First-principles data

Ir3Co4 (space group Immm), at 3 GPa by BEEF-vdW → density of states within about 0.2 eV of the Fermi energy 1.382 states/eV per atom, spin polarisation of the electronic states near the Fermi level -11.41 %, maximum atom-resolved spin moment 1.436 μB
Pd₂Cu₂Sn (space group C2/m), +2% biaxial strain in the (001) plane by PBEsol → density of states within about 0.2 eV of the Fermi energy 0.394 states/eV per atom, strain energy Es 3.161 meV per atom, average of the two in-plane principal stresses (tension taken as positive) 1.978 GPa
In4SbTe3S (space group Cm) by PBEsol → density of states within about 0.2 eV of the Fermi energy 0.265 states/eV per atom
Co2AlSi2 (space group P-3m1), -3% biaxial strain in the (0001) plane by PBEsol → density of states within about 0.2 eV of the Fermi energy 0.260 states/eV per atom, strain energy Es 27.09 meV per atom, average of the two in-plane principal stresses (tension taken as positive) -12.35 GPa